crystal	system	functional	remark	result
N₂H₄* dissociation to 2 NH₂* on the Mo(321) surface covered with 3.0 (CH₃)₃CN per nm²	1.67 nm² cell	RPBE//rev-vdW-DF2	the layer has a lower arrangement that the search missed; the layer rearranges into a higher form than its reference, and a lower one may exist; the search may have missed a lower arrangement of the layer	intrinsic activation energy of the surface step, from the adsorbed reactant 0.40 eV; activation barrier for the back reaction starting from separately adsorbed products 3.78 eV
decomposition of SiH₂Cl₂* to SiH₂Cl* + Cl* over silicon-terminated CoSi₂(111) with preadsorbed cobalt (5.4 atoms/nm²)	1.12 nm² cell	r2SCAN+rVV10//rev-vdW-DF2	the same calculation in rev-vdW-DF2 missed its lab check on clean surfaces' barriers; may include the slab's own magnetism; an adsorbed state may be short-lived; it may split as it lands; the barrier may be far too high, as the path may not begin at the reactant's lowest pose; the program warned about an electronic state	intrinsic activation energy of the surface step, from the adsorbed reactant 1.87 eV
scission of Zr(C₂H₅)Cl₃* into ZrCl₃* and C₂H₅* on Al-terminated ZrAl₃ (110) in the D0₂₃ (ZrAl3-type) structure	-	rev-vdW-DF2	this method missed its lab check	intrinsic activation energy of the surface step, from the adsorbed reactant 0.63 eV
formation of CH₃* and OH* from CH₃OH* on ruthenium (10-15) precovered with C₂H₅ at an areal density of 5.9 × 10¹⁴ cm⁻²	1.35 nm² cell	optB88-vdW//rev-vdW-DF2	the same calculation in rev-vdW-DF2 missed its lab check on clean surfaces' barriers; the layer has a lower arrangement that the search missed; the search may have missed a lower arrangement of the layer	intrinsic activation energy of the surface step, from the adsorbed reactant 1.58 eV; E_a,app (from the gas-phase reactant) 1.08 eV